Calculated properties

## monoclinic gallia (space group C2/m, no. 12), cleavage along the (111) plane, β-Ga2O3 type, a > c > b, monoclinic angle 104°, cut across a 1.16 Å interlayer spacing, O termination on both faces
r²SCAN results
areal density of broken bonds: 14.5 per nm²
longitudinal elastic constant normal to the plane: 310 GPa